Computed values

## Nb(CH3)3Cl2(g) + 9/4 SiH3CH3(g) → NbSi2(s) + 1/4 SiCl2(g) + 21/4 CH4(g) + 3/2 HCl(g)
rev-vdW-DF2 results
remark: this method missed its lab check, putting depositions too far uphill
electronic reaction energy: -3.90 eV
reaction free energy with each gas at 1 bar (200 °C): -5.37 eV
reaction free energy with each gas at 1 bar (300 °C): -5.73 eV
reaction free energy with each gas at 1 bar (400 °C): -6.07 eV

## amorphous In-Ga-Zn-O (In:Ga:Zn = 1:4:1), O atom (neighbours Ga at 1.84 Å (which has 4 O), Ga at 1.88 Å (5 O), Ga at 1.93 Å (5 O)), melt-quench model no. 8, without defects, 1 eV smearing, energy calibration from the experimental ZnO peak position
r2SCAN with half a core hole results
remark: such values missed their lab check; a learned potential made the glass
onset of the O K-edge absorption (where the cross-section reaches 0.25 Mb): 533.14 eV
centroid of the O K-edge absorption (over 528 to 548 eV): 539.60 eV
peak energy of the O K-edge absorption (1st of 4 peaks): 535.5 eV
peak energy of the O K-edge absorption (2nd of 4 peaks): 538.4 eV
peak energy of the O K-edge absorption (3rd of 4 peaks): 539.9 eV
peak energy of the O K-edge absorption (4th of 4 peaks): 543.9 eV

## reactant complex of the gas-phase ligand exchange W((CH3)3CN)2(N(CH3)2)2 + AlH3 → WH((CH3)3CN)2(N(CH3)2) + AlH2(N(CH3)2), spin multiplicity 1
ωB97X-D3(BJ) results
W-N distance (bond that the reaction breaks): 1.97 Å
W-N Mayer bond order (bond that the reaction breaks): 1.09
Al-H distance (bond that the reaction breaks): 1.67 Å
Al-H Mayer bond order (bond that the reaction breaks): 0.58
W-H distance (bond that the reaction forms): 2.05 Å
W-H Mayer bond order (bond that the reaction forms): 0.31

## product complex (PC) for the silylation SnCl2(g) + SiHCl3(g) → Sn(SiCl3)Cl(g) + HCl(g), spin multiplicity 1
PW6B95-D3(BJ)//ωB97X-D3(BJ) results
remark: not checked against measurements
enthalpy at 298 K relative to the separated reactants: 83.8 kJ/mol

## platinum dialuminide (PtAl2) (Fm-3m, #225), self-supporting film (orientation (100), thickness 0.79 nm), 5 atomic planes, both outermost planes Al, [011] transport at 300 K
RPBE on rescaled r2SCAN geometries results
remark: not checked against measurements
ballistic conductance per width (Fermi level shifted by -0.2 eV): 7.07 G₀/nm
ballistic conductance per width (Fermi level shifted by -0.1 eV): 7.61 G₀/nm
ballistic conductance per width (Fermi level shifted by +0.1 eV): 8.08 G₀/nm
ballistic conductance per width (Fermi level shifted by +0.2 eV): 8.15 G₀/nm

## amorphous SiO2 with 4.1 nm⁻² Si-CH3, one impact of a neutral 5 eV H atom, incident along the normal, aimed at a point 0.1 Å from the highest Si atom, on a line that passes 1.28 Å from H 1.7 Å above the top and 1.40 Å from C 0.8 Å above the top, slab at 0 K, at the moment of the greatest force on the projectile
r2SCAN+rVV10 on r2SCAN geometries results
remark: not checked against measurements; one trajectory, not a mean; a learned potential made the glass
potential energy (relative to the slab at rest and the projectile far away): 3.97 eV

## hydroxylated α-Al2O3 (0001) facet with bridge-bonded OH at a surface concentration of 15.3/nm², C atom (bonded to H, 2 C and Mg; one of 2 alike) of intact adsorbed Mg(EtCp)2, adsorbate coverage of 0.73 per nm²
r2SCAN+rVV10 results
remark: partly dissociated, with a bond stretched by over 18%
bond length C-H: 1.09 Å
bond length C-C: 1.43 Å
bond length C-Mg: 2.39 Å
height above the adsorbate-free surface's top heavy atom: 3.0 Å

## O vacancy near the interface of HfO2/SiO2 on Si(001) (model 2), 1.1 Å into the amorphous HfO2 from interface 3, the second interface of SiO2 with HfO2, at a site bonded to 2 Hf + 1 Si, Fermi level at the VBM of Si, against O2 molecules
HISS results
remark: one site in one model; includes a wider rearrangement of the stack; not converged with the cell's size; a lower structure may be missing; not checked against measurements
formation energy (charge +2): 4.29 eV

## fluorine atom adsorbed on the (100) surface of tungsten, most favorable site, 1.2 F atoms nm⁻²
BEEF-vdW on rescaled rev-vdW-DF2 geometries results
remark: the same calculation in rev-vdW-DF2 missed its lab check on pure metals
adsorption energy (F taken from gaseous HF minus ½ H2, negative if exothermic): -1.80 eV

## ZrSiO4 (I41/amd), Y on Zr's site, charge 0, spin 1/2, about C1 symmetry, nucleus: O with 1 Si at 1.66 Å and 2 Zr at 2.13 to 2.83 Å, with the most spin
PBEsol on HSE06 geometries results
remark: the defect's images may have set the spin's place
isotropic ¹⁷O hyperfine coupling a: -28.4 MHz
axial ¹⁷O hyperfine coupling b (A∥ = a + 2b): -61.0 MHz
quadrupole coupling eQVzz/h of ¹⁷O: -5.69 MHz
net spin on the atom (in its Voronoi cell): 0.391 electrons

## amorphous indium-zinc oxide (1:1 In:Zn), In atom (with a share of the trapped electrons; neighbours O at 2.12, 2.22, 2.29 and 2.38 Å; nearest metal Zn at 2.84 Å; 1.95 Å from the defect) at an O vacancy with one H 3.6 Å away (charge -1; as H on metal; the missing O was bonded to 1 In and 3 Zn; the metals nearest to the vacant site are In at 2.0 Å, Zn at 2.1 Å, In at 2.4 Å, In at 2.6 Å and Zn at 3.1 Å)
r²SCAN results
remark: such values missed their lab check, which had only other elements; a learned potential made the glass; it may ionize in a larger cell; metals trap two of the electrons, and in HSE06 such forms are almost never as stable as charge +1
quadrupole coupling C_Q of ¹¹⁵In: -228 MHz
field-gradient asymmetry η: 0.47

## aqueous reaction of the OH⁻ ion with Ti(OH)3-NHTi(OH)3 (a model cluster for the oxidised surface of titanium nitride) that breaks the Ti–N bond, explicit solvation by 3 extra waters, 1 molar etchant, hydrolytic mechanism
ωB97M-V/C-PCM//B3LYP-D4 results
remark: this method missed its lab check; the metal has fewer neighbors than in many solids, so may react far more easily than its film; the metal may hold too few waters; ωB97M-V's barriers on metals are below measured ones; forms with a further bridge, which can be much lower, were left out
Gibbs energy barrier at 25 °C (largest rise from the reactants or any minimum reached first): 10.4 kJ/mol
log10 of the Eyring rate per bond in s⁻¹ (25 °C, 1 mol/L of etchant): 11.0

## SnF4(001), reaction SnH3* + F* + SiH4(g) → SnH4* + SiH3F(g) at a top Sn atom (originally bonded to 6 F), 1.65 nm² surface cell
rev-vdW-DF2//r2SCAN+rVV10 results
remark: not checked against measurements; a state may be metastable
reaction energy of the ligand's uptake: -0.13 eV

## initially clean Ru(10-10) after adsorption of 2.2 I atoms per nm², reaction I(g) → I(surface), 0.92 nm² surface cell
rev-vdW-DF2//r2SCAN+rVV10 results
remark: r2SCAN+rVV10 missed its lab check; r2SCAN+rVV10's magnetism here may be an artefact
mean reaction energy (from zero up to this coverage): -3.56 eV

## diamond cubic elemental silicon, (H_i–S_Si) defect complex, charge 0, spin 1/2, about C3v symmetry, nucleus: S with 3 Si at 2.33 to 2.34 Å, part of the defect, 2.33 Å from the atom with the most spin
DD-PBE0 on HSE06 geometries results
remark: the cell is far too small for this state; the isotropic part lacks core polarization
isotropic ³³S hyperfine coupling a: 155 MHz
axial ³³S hyperfine coupling b (A∥ = a + 2b): 2.37 MHz

## β-Si3N4(0001) with surface densities of 6.0 nm⁻² for NH2 and 6.0 nm⁻² for NH, band of the rock of NH2 bonded to Si (mixed with the antisymmetric Si-N stretch of NH bonded to two Si; 4 modes per cell) at the reacting site before the step N-H* + HfCl4 → N-HfCl3* + HCl, cell area 1.5 nm²
r2SCAN+rVV10 results
remark: not checked against measurements; less sure, as it couples to atoms that were held
infrared intensity (per cell, field normal to the surface): 14 km/mol

## MoS2, recoiling Mo atom, 2H polytype, bonded to 6 S, 150-atom cell at 0 K, at r2SCAN+rVV10's lattice, kicked about 3° off [0001], 48° from pointing at a bonded neighbour, on a line that passes 0.2 Å from the S atom 4.7 Å ahead
r2SCAN molecular dynamics results
greatest kinetic energy of any other atom (after a recoil of 6.91 eV): 0.8 eV
greatest kinetic energy of any other atom (after a recoil of 11.9 eV): 1.4 eV
greatest kinetic energy of any other atom (after a recoil of 14.3 eV): 2.6 eV
greatest kinetic energy of any other atom (after a recoil of 15.7 eV): 1.9 eV
greatest kinetic energy of any other atom (after a recoil of 17.2 eV): 2.7 eV

## amorphous Ta2O5 with 4.7 OH per nm², C atom (in C5H16NSi, which has no bond to the surface; bonded to 3 H and Si; one of 3 alike) of reacted SiMe3(NMe2) (turned into C5H16NSi (with H from the slab, with no bond to the surface)), coverage 0.79 per nm²
r2SCAN ΔSCF on r2SCAN+rVV10 geometries results
remark: its lab check passed, but had no case like this; one small patch, and a learned potential made the glass; the surface is metastable, as it has a lower form; other products may be lower
core-level C 1s binding energy (from the vacuum level of the adsorbate-free surface, calibrated to one measured line): 289.78 eV

## SiHF/Ir(100)
rev-vdW-DF2 results
remark: this method missed its lab check
formation energy (against HF(g), SiH4(g) and H2(g)): -3.18 eV

## H-covered AlN(0001), reaction H* + H* → H2(g) (recombinative desorption) at two neighbouring top atoms (Al-H and Al-H), H on three top atoms in four, 1.00 nm² cell
r2SCAN+rVV10 results
remark: this method missed its lab check on barriers; a higher saddle may lie on the way
activation barrier: 2.25 eV
reverse barrier (from an intermediate): 0.33 eV
overall barrier (largest rise from any state to a later one, desorption included): 2.64 eV

## amorphous In-Ga-Zn-O (In:Ga:Zn = 2:3:1), O atom (bonded to 1 In and 2 Ga; to 2 In and 2 Ga without the defect; 2.67 Å from the defect) at interstitial H (charge +1; as a hydroxyl; nearest metals Ga at 2.5 Å, In at 2.6 Å, Zn at 2.7 Å, In at 2.8 Å and Ga at 2.8 Å)
HSE06 on r2SCAN geometries results
remark: such values missed their lab check; a learned potential made the glass
quadrupole coupling C_Q of ¹⁷O: 5.25 MHz

## amorphous In-Ga-Zn-O (In:Ga:Zn = 1:2:1), In atom (with a share of the trapped electrons; neighbours O at 2.04, 2.17 and 2.20 Å; nearest metal Ga at 2.85 Å; 1.79 Å from the defect) at an O vacancy (charge 0; the missing O was bonded to 1 In, 1 Ga and 1 Zn; nearest metals Ga at 1.7 Å, In at 1.8 Å, Zn at 1.9 Å, Ga at 3.7 Å and In at 4.0 Å)
LAK on r2SCAN geometries results
remark: such values missed their lab check, which had only other elements; a learned potential made the glass; the sign means little, as η is near 1
quadrupole coupling C_Q of ¹¹⁵In: -332 MHz
field-gradient asymmetry η: 0.90

## As vacancy near the interface of Al2O3 on As-terminated In0.5Ga0.5As(001), 3.8 Å into the In0.5Ga0.5As from interface 1, the upper As-terminated (001) face of In0.5Ga0.5As against Al2O3, at a site bonded to 2 Ga + 2 In, Fermi level at the VBM of In0.5Ga0.5As, against grey As
HSE06 results
remark: one site in one model; the defect moves or rebonds away from this site; includes a wider rearrangement of the stack; not converged with the cell's size; not checked against measurements
formation energy (charge -3): 4.19 eV

## 3C-SiC (F-43m), B on C's site, net spin 1 μB at charge 0 and 0 μB at charge -1
HSE06 results
remark: the carrier changes its orbital on the way; from an extrapolated curve; such barriers missed their lab check, and real ones can be far lower
classical capture barrier from the configuration-coordinate curves (hole capture at charge -1): 0.08 eV

## AlH(CH3)2(ads) → Al(CH3)2(ads) + H(ads) on acac-precovered (2.4 nm⁻²) Al/Ni-terminated NiAl(110), 1.64 nm² cell, acac: acetylacetonate
rev-vdW-DF2 results
remark: this method missed its lab check on clean surfaces' barriers; the clean surface's cell may differ in width
energy of the transition state less that on the clean surface, both relative to the gas: 0.14 eV

## dicopper oxide (Cu2O) (Pn-3m, #224), point defect Rh_Cu, under the most favourable growth conditions for the dopant, Δμ_Rh = -0.08 eV and Δμ_Cu = 0 eV relative to the elemental phases
r2SCAN with HSE06 band edges results
remark: not checked against measurements
formation energy with Fermi level at valence band top (charge +1): 0.47 eV
formation energy with Fermi level at valence band top (charge 0): 1.29 eV
formation energy with Fermi level at valence band top (charge -1): 2.94 eV
formation energy with Fermi level in mid gap: 1.29 eV

## gas-phase dissociative ionization e⁻ + V(SiMe3)Cl3 → V(SiMe3)Cl2⁺ (rearranged) + Cl + 2 e⁻
ωB97M-V//ωB97X-D3(BJ) results
remark: not checked against measurements
thermochemical threshold energy at 0 K: 9.78 eV

## TiSi (Pnma), dissolved La, rich limits set by the pure elements or spontaneous vacancies, ignoring other compounds
PBEsol on r2SCAN geometries results
remark: the same calculation in r2SCAN missed its lab check; this route is in doubt
equilibrium activation energy of diffusion by Si vacancies, from its most stable site (Ti-rich): 2.25 eV
equilibrium activation energy of diffusion by Si vacancies, from its most stable site (Si-rich): 7.38 eV

## vacant oxygen site near the boundary between (11-20)-oriented ZnO and its amorphous Al2O3 overlayer, interface 2, depth 0.8 Å into a-Al2O3, CN(Al) = 2, CN(Zn) = 1
HSE06 results
remark: one site in one model; shallow levels aren't counted; includes a wider rearrangement of the stack; a lower structure may be missing
stable charge across the gap of ZnO: 2 e

## bare (110)-oriented Mo, band of the Ti-Cl stretch of Cl bonded to Mo and Ti (one mode per cell) at the reacting site before the step TiCl2* → TiCl* + Cl* (earlier: TiCl4 dissociates at its bond to Cl, then the fragment gives Cl to the face), cell area 1.1 nm²
rev-vdW-DF2 results
remark: such values missed their lab check in r2SCAN+rVV10
harmonic wavenumber: 352 cm-1

## rhombohedral lanthanum aluminum oxide (R-3c, #167), point defect Sn_Al, charge -1, atom: Sn with 6 O at 2.11 to 2.20 Å, part of the defect
r²SCAN results
Bader charge of Sn (ground state): 1.62 e

## cubic indium(III) phosphide (F-43m, #216), (Sn_In–C_P) defect complex, C3v-symmetric defect, net charge 0
HSE06 at r2SCAN's lattice results
bond length C-Sn (at the defect, 64-site cell, one k-point): 2.196 Å